r2SCAN+rVV10 run on Li2TeO3 [C2/c] finished: single-crystal elastic constant C11 = 36.2 GPa, single-crystal elastic constant C12 = 32.6 GPa, single-crystal elastic constant C13 = 9.8 GPa, single-crystal elastic constant C22 = 110 GPa, single-crystal elastic constant C23 = 15.2 GPa, single-crystal elastic constant C33 = 32.8 GPa
r²SCAN run on orthorhombic Ni6CoV [Amm2] finished: single-crystal elastic constant C44 = 146 GPa, single-crystal elastic constant C55 = 155 GPa, single-crystal elastic constant C66 = 145 GPa
r²SCAN run on CoBiAs [P21/c] finished: single-crystal elastic constant C44 = 67.1 GPa, single-crystal elastic constant C55 = 59.2 GPa, single-crystal elastic constant C66 = 87.6 GPa, single-crystal elastic constant C15 = 10.8 GPa, single-crystal elastic constant C25 = -16.4 GPa, single-crystal elastic constant C35 = -25.9 GPa
r²SCAN run on monoclinic PtPdSr2 [P21/m] finished: single-crystal elastic constant C11 = 77.5 GPa, single-crystal elastic constant C12 = 42.3 GPa, single-crystal elastic constant C13 = 31.1 GPa, single-crystal elastic constant C22 = 77.2 GPa, single-crystal elastic constant C23 = 35.2 GPa, single-crystal elastic constant C33 = 71.8 GPa